| Compound | Symmetry | Case | Method | Remark | Result | measured |
|---|---|---|---|---|---|---|
| BaWP3 | C2/m | - | r2SCAN meta-GGA | - | density 5.353 g/cm³; mean distance to the nearest neighbour 2.490 Å; lattice constant a 16.65 Å; lattice constant b 4.325 Å; lattice constant c 7.177 Å; β of the conventional cell 96.14 ° | - |
| InTlCaBrCl3 | Cm | - | r2SCAN meta-GGA | - | density 3.978 g/cm³; mean distance to the nearest neighbour 2.836 Å; lattice constant a 13.75 Å; lattice constant b 4.151 Å; lattice constant c 8.837 Å; β of the conventional cell 115.5 ° | - |
| Mg3PbSeTe3 | P3m1 | - | HSE06 hybrid DFT | - | density 4.454 g/cm³; mean distance to the nearest neighbour 2.756 Å; lattice constant a 4.519 Å; lattice constant c 15.64 Å; mean distance from the Pb site to its 4 nearest neighbours 3.141 Å | - |
| AuGa | P-6m2 | - | r2SCAN meta-GGA | - | density 11.64 g/cm³; mean distance to the nearest neighbour 2.681 Å; lattice constant a 3.961 Å; lattice constant c 2.799 Å; mean distance from the Ga site to its 8 nearest neighbours 2.711 Å | - |
| AlHfZrC | P-3m1 | - | r2SCAN meta-GGA | - | density 7.556 g/cm³; mean distance to the nearest neighbour 2.462 Å; lattice constant a 3.291 Å; lattice constant c 14.47 Å; mean distance from the Hf site to its 3 nearest neighbours 2.271 Å | - |
| RuTaK2O6 | Fm-3m | - | r2SCAN meta-GGA | not the ground state | density 6.171 g/cm³; mean distance from the Ta site to its 6 nearest neighbours 1.989 Å | - |
| Hf4O2AsTe | P-6m2 | - | r2SCAN meta-GGA | - | density 11.95 g/cm³; mean distance to the nearest neighbour 2.444 Å; lattice constant a 3.489 Å; lattice constant c 12.50 Å; mean distance from the O site to its 6 nearest neighbours 2.315 Å | - |
| HfSnSi2O8 | Cmmm | - | r2SCAN meta-GGA | - | density 6.661 g/cm³; mean distance to the nearest neighbour 1.837 Å; lattice constant a 6.312 Å; lattice constant b 6.467 Å; lattice constant c 5.879 Å; mean distance from the Hf site to its 6 nearest neighbours 2.050 Å | - |
| SbB4P3As2 | R3m | at 6 GPa | r2SCAN meta-GGA | - | density 4.695 g/cm³; mean distance to the nearest neighbour 2.015 Å; mean distance from the Sb site to its 4 nearest neighbours 3.074 Å | - |
| HfSi2GeO8 | Cmm2 | - | r2SCAN meta-GGA | - | density 6.478 g/cm³; mean distance to the nearest neighbour 1.817 Å; lattice constant a 6.113 Å; lattice constant b 6.315 Å; lattice constant c 5.781 Å; mean distance from the Si site to its 6 nearest neighbours 1.813 Å | - |
| HfTaNbRu3 | P4mm | - | r2SCAN meta-GGA | - | density 12.96 g/cm³; mean distance to the nearest neighbour 2.723 Å; lattice constant a 3.129 Å; lattice constant c 9.883 Å; mean distance from the Hf site to its 8 nearest neighbours 2.772 Å | - |
| BiGa6Ca3Sb2 | C2/m | - | DFT (PBEsol) | - | density 6.080 g/cm³; mean distance to the nearest neighbour 3.058 Å; lattice constant a 11.00 Å; lattice constant b 6.369 Å; lattice constant c 7.730 Å; β of the conventional cell 90.62 ° | - |
| ZnCa2Sr | P4mm | - | r2SCAN meta-GGA | - | density 2.684 g/cm³; mean distance to the nearest neighbour 3.405 Å; lattice constant a 3.880 Å; lattice constant c 9.584 Å; mean distance from the Zn site to its 8 nearest neighbours 3.279 Å | - |
| GaRbTe2 | I4/mcm | - | HSE06 hybrid DFT | - | density 4.844 g/cm³; mean distance to the nearest neighbour 2.880 Å; lattice constant a 8.909 Å; lattice constant c 7.090 Å; mean distance from the Rb site to its 10 nearest neighbours 3.748 Å | - |
| IrNaS2 | R-3m | - | r2SCAN meta-GGA | - | density 5.374 g/cm³; mean distance to the nearest neighbour 2.451 Å; lattice constant a 3.634 Å; lattice constant c 22.64 Å; mean distance from the Na site to its 2 nearest neighbours 2.617 Å | - |
| PdFe4Hf | F-43m | - | r2SCAN meta-GGA | - | density 10.28 g/cm³; mean distance to the nearest neighbour 2.578 Å; lattice constant a 6.899 Å; mean distance from the Hf site to its 16 nearest neighbours 2.892 Å | - |
| In2Ga2P3Sb | R3m | - | r2SCAN meta-GGA | - | density 4.823 g/cm³; mean distance to the nearest neighbour 2.487 Å; lattice constant a 4.139 Å; lattice constant c 40.64 Å; mean distance from the P site to its 4 nearest neighbours 2.517 Å | - |
| GaCd2CuSe4 | I-4 | - | HSE06 hybrid DFT | - | density 5.516 g/cm³; mean distance to the nearest neighbour 2.490 Å; lattice constant a 5.901 Å; lattice constant c 11.65 Å; mean distance from the Se site to its 4 nearest neighbours 2.549 Å | - |
| La2SrO4 | Fd-3m | - | r2SCAN meta-GGA | - | density 5.188 g/cm³; mean distance to the nearest neighbour 2.450 Å; lattice constant a 10.32 Å; mean distance from the La site to its 6 nearest neighbours 2.444 Å | - |
| NbV2CN2 | Imm2 | - | r2SCAN meta-GGA | - | density 6.299 g/cm³; mean distance to the nearest neighbour 1.957 Å; lattice constant a 5.600 Å; lattice constant b 8.844 Å; lattice constant c 4.999 Å; mean distance from the V site to its first shell of neighbours 2.032 Å | - |
| HgSnSe2 | P4/mmm | - | r2SCAN meta-GGA | - | density 7.856 g/cm³; mean distance to the nearest neighbour 2.928 Å; lattice constant a 4.151 Å; lattice constant c 5.855 Å; mean distance from the Hg site to its 6 nearest neighbours 2.932 Å | - |
| AuRbI2 | P63/mmc | - | r2SCAN meta-GGA | - | density 3.629 g/cm³; mean distance to the nearest neighbour 2.850 Å; lattice constant a 5.913 Å; lattice constant c 16.21 Å; mean distance from the Rb site to its 6 nearest neighbours 3.727 Å | - |
| β-cristobalite silicon dioxide | I-42d | - | DFT (PBEsol) | - | density 2.169 g/cm³; mean distance to the nearest neighbour 1.621 Å; lattice constant a 5.002 Å; lattice constant c 7.353 Å; shortest distance from Si to another atom 1.621 Å | a = 5.07, c = 7.17 Å (β-cristobalite); SiO2 (amorphous, fused quartz fiber): density = 2.2 g/cm³ |
| Mo3Ta5 | Pmm2 | - | r2SCAN meta-GGA | - | density 14.56 g/cm³; mean distance to the nearest neighbour 2.772 Å; lattice constant a 3.215 Å; lattice constant b 6.458 Å; lattice constant c 6.550 Å; mean distance from the Ta site to its first shell of neighbours 2.998 Å | - |